Crystal & Symmetry & Theory & per-atom electron population of the occupied Sn(5s) states & Band center ε_5s − E$_{F}$ of occupied Sn states [eV] & per-atom electron population of the occupied Sn(5p) states & Band center ε_5p − E$_{F}$ of occupied Sn states [eV] \\
\hline
Ca2Pd3Ga4Sn & P-4m2 & r2SCAN meta-GGA & 1.2 & -7.92 & 2.8 & -3.68 \\